## orthorhombic LiBC₅ in Amm2, point defect V_C⁰ (site 1 of 3), 28-atom cell, from the pure elements
DFT-PBE results
formation energy: 6.7 eV

## monoclinic SnSi₅ in P2₁/m, point defect V_Sn⁰, 24-atom cell, Sn-rich
PET-OMAD-S (machine-learned potential) results
formation energy: 2.9 eV